DFT results

r²SCAN+rVV10 gives the ligand transfer F* + BCl3 → Cl* + BFCl2, which hands Cl to a top Al atom (originally bonded to 5 F) on a-AlF3 (lateral cell area of 1.39 nm²) (remark: one site of one small amorphous model) a zero-point correction to the activation barrier (from the adsorbed state) of -0.01 eV, a zero-point correction to the transition-state energy (relative to the separated reactants) of 0.01 eV, a zero-point correction to the adsorption energy before reaction of 0.02 eV and a zero-point correction to the reaction energy (from the separated reactants to the separated products) of 0.01 eV.

r²SCAN+rVV10 predicts that the etch step (*N)2SiF2 + HCl(g) → (*N)SiClF2 + *NH (HCl breaking the Si-N back bond; once the site has reacted with 1 HF; the site also has a dative bond to *NH2) on F/NH-terminated β-Si3N4(0001) (6.0 F/nm², 6.0 NH/nm²) (periodic slab with a lateral area of 1.50 nm²) has a zero-point correction to the activation barrier (from the adsorbed state) of -0.04 eV, a zero-point correction to the transition-state energy (relative to the separated reactants) of 0.01 eV and a zero-point correction to the adsorption energy before reaction of 0.05 eV.